With HSEsol, we obtain for Ga3Al2P2As3 (Cm) a calculated widest gap near the Fermi level of 2.009 eV and a calculated gap between filled and empty levels of 2.009 eV.